Calculated properties

Task: estimate the HSE06 on r2SCAN geometries result for a Ga atom (bonded to 5 O; 2.74 Å from the defect) at interstitial H (charge +1; as a hydroxyl; nearest metals Ga at 2.3 Å, Ga at 2.5 Å, Ga at 2.7 Å, In at 2.9 Å and In at 3.1 Å) in amorphous In-Ga oxide (In:Ga = 1:5) (remark: such values missed their lab check; a learned potential made the glass).
Answer: ⁷¹Ga QCC (C_Q) 12.7 MHz

Task: estimate the PBEsol on HSE06 geometries result for an interstitial tungsten atom in gallium monoarsenide (+1 charge state, S = 1/2, near-C3v symmetry).
Answer: total net spin on arsenic atoms 0.28 electrons, total net spin on gallium atoms 0.11 electrons and total net spin on tungsten atoms 0.61 electrons

Task: estimate the rev-vdW-DF2 result for the reaction RuOF4* → RuOF3* + F* on Ru(0001) precovered with 23.6 B per nm² (1.02 nm² cell) (remark: this method missed its lab check on clean surfaces' barriers; the layer has a lower arrangement that the search missed; the search may have missed a lower arrangement of the layer).
Answer: saddle-point energy with respect to the gaseous reactant -4.43 eV

Q: What does LAK on r2SCAN geometries give for a Zn atom (bonded to 4 O; 3.16 Å from the defect) at interstitial H (charge -1; as H on metal; nearest metals In at 1.8 Å, In at 1.9 Å, Zn at 2.9 Å, Zn at 3.0 Å and Zn at 3.2 Å) in amorphous In-Zn oxide (In:Zn = 1:1) (remark: such values missed their lab check; a learned potential made the glass; usually not the lowest form at this charge; the sign means little, as η is near 1)?
A: The ⁶⁷Zn NQCC (C_Q) is 24.6 MHz.

Task: estimate the optB88-vdW//rev-vdW-DF2 result for *SiCl2 → *SiCl + *Cl on the Co/Si-terminated CoSi2(110) facet (remark: the same calculation in rev-vdW-DF2 missed its lab check).
Answer: activation energy (Ea) relative to the adsorbed reactant state 0.47 eV and saddle-point energy with respect to the gaseous reactant -1.68 eV

Q: What does PBEsol on r2SCAN geometries give for solute W atoms in nickel disilicide (Fm-3m) (element-rich limits at μi = μi(pure element) or where a vacancy formation energy reaches zero, other compounds neglected) (remark: not checked against measurements)?
A: The equilibrium Ea for interstitial diffusion from the ground-state site, Ni-rich is 5.45 eV and the equilibrium Ea for interstitial diffusion from the ground-state site, Si-rich is 5.45 eV.

Task: estimate the PBE0-D3(BJ)/SMD//B3LYP-D4 with no outer waters result for the aqueous conversion of [V(C6H4O2)(H2O)4]⁺ (octahedral, triplet, ligand bound by 2 phenolic O) to [V(C6H5O2)(OH)(H2O)4]⁺ (octahedral, triplet, ligand bound by 1 phenolic O, protonated at phenolic O) (balanced by liquid water; ligand, in any protonation state: catecholate) (remark: not checked against measurements).
Answer: standard Gibbs energy change (ΔG°, 25 °C) 24.1 kJ/mol

Task: estimate the r2SCAN+rVV10 result for one He atom in non-crystalline Na2Si2O5 (at one cell's bottleneck, in a ring of 1 Na, 5 Si and 6 O atoms, centred 1.51 Å from the nearest atom of the undisturbed glass, closest contact He to Na 2.01 Å) (remark: a learned potential made the glass; the top is approximate, as no saddle converged).
Answer: jump distance 5.0 angstrom, maximum net displacement of a glass atom in the jump over the barrier 0.2 angstrom, activation energy for that single hop out of the shallower well (coarser computational settings) 0.43 eV and hopping barrier for that one jump from its deeper minimum, using coarser settings 0.60 eV

Task: estimate the r2SCAN-D4//ωB97X-D3(BJ) result for the gas-phase ion-pair formation e⁻ + Mg(OH)(acac) → Mg(OH)⁺ + acac⁻ + e⁻ (acac: acetylacetonato) (remark: not checked against measurements).
Answer: thermochemical threshold at 0 K 9.81 eV

Q: What does DFT-HSE06 give for Cl migration by the interstitial mechanism in CaF2 (Fm-3m) (path: the lowest for long-range travel, charge +1) (remark: not checked against measurements)?
A: The minimum eigenvalue of ΔPij = Pij(saddle) − ⟨Pij(ground state)⟩, averaged over orientations, P being the elastic dipole tensor (positive for expansion) is -4.9 eV, the intermediate principal value of the saddle-point elastic dipole tensor relative to the orientation-averaged ground state (positive = expansive) is -0.5 eV and the largest eigenvalue of ΔPij = Pij(saddle) − ⟨Pij(ground state)⟩ averaged over orientations (positive for lattice expansion) is 2.2 eV.

Task: estimate the RPBE on r2SCAN geometries result for Zr-site Nb in amorphous Cu50Zr50 (unweighted average over sites) (remark: the same calculation in r2SCAN missed its lab check; a learned potential made the glass; only 1 site gave a value; sites were chosen for an easy hop of the host's atom).
Answer: relative activation energy for vacancy hopping vs Zr (barrier difference less binding) 0.54 eV

Q: What does DFT-r2SCAN give for an O atom (bonded to 1 Ga and 3 Zn; to 1 Ga and 2 Zn without the defect; 2.44 Å from the defect) at an O vacancy with one H 4.1 Å away (charge +1; as H on metal; the missing O was bonded to 2 Ga and 1 Zn; the metals nearest to the vacant site are Zn at 2.0 Å, Ga at 2.5 Å, Ga at 3.3 Å, In at 3.6 Å and In at 3.7 Å) in amorphous InGaZnO4 of low density (4.75 g/cm³) (remark: not checked against measurements; a learned potential made the glass; includes a lasting rearrangement of the glass; without the cell's charged background, about 0.2 eV higher per unit of positive charge; with the core hole its sign may differ)?
A: The O 1s XPS binding energy shift (initial-state approximation) referenced to the mean of all O sites in the defect-free film is 0.28 eV and the defect-induced initial-state shift in the O 1s binding energy of the same atom is 0.54 eV.

Task: estimate the DFT-r2SCAN result for diffusion of the pair of substitutional Cl and a vacancy on Si sites along the (112)[1-10] symmetric tilt grain boundary in C11b MoSi2 (remark: not checked against measurements).
Answer: E_seg relative to the same defect in bulk MoSi2 (negative = bound) -2.23 eV

Task: estimate the ωB97M-V/C-PCM//B3LYP-D4 result for the aqueous cleavage of the Si-O bond of Si(OH)3-OAs(OH)2 (a cluster model of arsenic-doped oxide) by HF with H3PO4 (3 more waters included explicitly, 1 mol dm⁻³ etchant with its components already associated, proceeds associatively) (remark: this method missed its lab check; the change with temperature is unreliable).
Answer: decadic logarithm of the Eyring–Polanyi rate per bond in s⁻¹ at 80 °C with the pre-formed etchant complex at 1 mol dm⁻³ 3.0 and decadic logarithm of the Eyring–Polanyi rate per bond in s⁻¹ at 160 °C with the pre-formed etchant complex at 1 mol dm⁻³ 2.6

Q: What does HISS give for H_i defect in amorphous In-Si oxide, cation ratio In:Si = 14:1 (avg. over sites) (remark: a learned potential made the glass; not checked against measurements; in r2SCAN it would probably ionise first at some sites)?
A: The lowest barrier for a single H hop between metal atoms, charge state -1 is 0.86 eV.

Q: What does TASK give for an O vacancy with 2 N in place of 2 O beside it near the interface of amorphous HfO2 on amorphous SiO2 (1.2 Å into the amorphous HfO2 from interface 1) (remark: one site in one model; the same calculation in HSE06 missed its lab check)?
A: The (-1/-2) charge transition level above the a-HfO2 VBM is 3.80 eV.

Q: What does G0W0@ωB97X-D3(BJ)//ωB97X-D3(BJ) give for gaseous CrCp2 (name: bis(cyclopentadienyl)chromium) (remark: not checked against measurements)?
A: The binding energy of occupied level 13 counted down from the HOMO, degenerate levels counted once is 17.8 eV, the binding energy of occupied level 14 counted down from the HOMO, degenerate levels counted once is 22.4 eV and the binding energy of occupied level 15 counted down from the HOMO, degenerate levels counted once is 26.8 eV.

Task: estimate the DFT-PBEsol result for W5Si3 (I4/mcm) (W5Si3-type structure, in tension along [001], other stresses relaxed) (remark: the same calculation in r2SCAN missed its lab check; in r2SCAN an instability sets in before the peak).
Answer: ideal tensile strength σ_ideal at the first Cauchy stress maximum 33.7 GPa

Task: estimate the optB88-vdW//rev-vdW-DF2 result for the surface reaction NbI5* → NbI4* + I* over Si-terminated NbSi2(10-12) with a preadsorbed I density of 5.2 per nm² (in-plane cell area 1.53 nm²) (remark: the same calculation in rev-vdW-DF2 missed its lab check on clean surfaces' barriers; any barrier to entering the layer is left out; only an estimate, as no saddle converged).
Answer: saddle-point energy with respect to the gaseous reactant -1.21 eV

Task: estimate the r2SCAN molecular dynamics result for one impact of a neutral 25 eV Ar atom on α-quartz SiO2(0001) with a geminal silanol coverage of 9.7 nm⁻² after HF addition at 5.6 nm⁻² (θi = 0°, aimed at a spot 0.1 Å from the highest-lying Si atom, trajectory line 0.63 Å from O lying 3.1 Å above the top and 0.63 Å from H lying 2.6 Å above the top, T = 0 K, depth counted down from the host's highest atom, negative above it) (remark: one trajectory, not a mean).
Answer: instantaneous separation r between the projectile and its nearest neighbour at 53.3 fs 2.30 angstrom, instantaneous separation r between the projectile and its nearest neighbour at 121.3 fs 2.35 angstrom, instantaneous separation r between the projectile and its nearest neighbour at 207.9 fs 2.92 angstrom, instantaneous separation r between the projectile and its nearest neighbour at 294.7 fs 2.34 angstrom and instantaneous separation r between the projectile and its nearest neighbour at 412 fs 3.20 angstrom

Q: What does r2SCAN-D4//ωB97X-D3(BJ) give for gaseous Y(OEt)3 (name: triethoxoyttrium) (remark: not checked against measurements)?
A: The VIE is 8.10 eV, the adiabatic ionisation energy is 8.10 eV, the EA (vertical) is 0.39 eV, the EA (adiabatic) is 0.59 eV and the VDE (anion) is 0.73 eV.

Task: estimate the DFT (LDA) result for Hf0.5Zr0.5O2 (polar orthorhombic Pca2₁) doped with Ca on 6.25% of the cation sublattice and charge-balanced by vacancies on 3.12% of O sites (coherent with the (001) plane of the polar phase at 0% biaxial strain, in its own most stable orientation, one SQS supercell (Hf15Zr15Ca2O62)) (remark: not checked against measurements).
Answer: shortest pseudocubic lattice parameter 5.002 angstrom, pseudocubic lattice parameter bpc, with apc ≤ bpc ≤ cpc 5.055 angstrom and max(apc, bpc, cpc) 5.201 angstrom

Task: estimate the r2SCAN+rVV10 result for (benzene)(1,3-cyclohexadiene)ruthenium adsorbed on W(110), with half a layer of O in threefold hollows (2×1) (0.88 intact molecules per nm²) (remark: partly dissociated, with a bond stretched by over 18%; at best metastable, as a reacted form is lower in r2SCAN+rVV10).
Answer: shortest Ru-W bond length between adsorbate and surface 2.74 angstrom, shortest C-W bond length between adsorbate and surface 2.27 angstrom, shortest Ru-O bond length between adsorbate and surface 2.23 angstrom, shortest H-W bond length between adsorbate and surface 2.21 angstrom, largest change in ruthenium-carbon bond length on adsorption 1.795 angstrom and largest C-C bond length change, adsorbed minus free molecule 0.068 angstrom

Q: What does r2SCAN+rVV10 give for the band of the symmetric C-H stretch of CH3 bonded to N (one mode per cell) at the reacting site after the step SiMe3(NMe2) → SiMe3* + NMe2* on bare InP(110) surface with no adsorbates (in-plane cell area of 1.5 nm²) (remark: not checked against measurements; the product may have lower forms)?
A: The IR intensity per cell from the dynamic dipole normal to the surface is 0.0 km/mol.